Simulation summary

Within HSE06, a Sr atom occupying a C lattice site in 4H-carborundum (substitutional site 2a, coordination number 4 with Si ligands, mean bond length at the site 1.89 Å) is found to have a Sr–Si nearest-neighbour bond length for charge +4 of 2.54 Å, a magnitude of the Sr displacement from its lattice site for defect charge +4 of 0.91 Å, a Sr–Si nearest-neighbour bond length for charge +3 of 2.54 Å, a magnitude of the Sr displacement from its lattice site for defect charge +3 of 0.92 Å, a Sr–Si nearest-neighbour bond length for charge +2 of 2.53 Å and a magnitude of the Sr displacement from its lattice site for defect charge +2 of 0.93 Å.
pseudomorphic Au/TiN(111) with a clean, Ti-terminated substrate was studied in r2SCAN+rVV10, where its lattice mismatch strain with respect to the film's own fcc (111) (positive for a film in tension) equals 3.0 %.
Within r²SCAN, Pca2₁ ZrO2 with 12.5% Yb on cation sites, compensated by vacancies on 3.12% of O sites (zero pressure, one Zr28Yb4O62 SQS) (remark: not checked against measurements) is found to have an ε_∞ (mean) of 4.86.
A substitutional Ti atom in elemental silicon (overall spin moment 0 μB when the defect charge is 0, 1 μB when it is -1) was studied in HSE06 (remark: such values missed their lab check), where its Franck–Condon energy E_FC in final charge state 0, from the ground-state geometry of initial charge state -1 equals 0.03 eV, its dimensionless Huang–Rhys coupling constant S for the defect relaxing in charge state 0 from its charge -1 geometry equals 1.2, its accepting-mode phonon energy ħΩ for charge state 0, along the 0/-1 configuration coordinate equals 26 meV, its Franck–Condon energy E_FC in final charge state -1, from the ground-state geometry of initial charge state 0 equals 0.03 eV, its dimensionless Huang–Rhys coupling constant S for the defect relaxing in charge state -1 from its charge 0 geometry equals 1.2 and its accepting-mode phonon energy ħΩ for charge state -1, along the 0/-1 configuration coordinate equals 26 meV.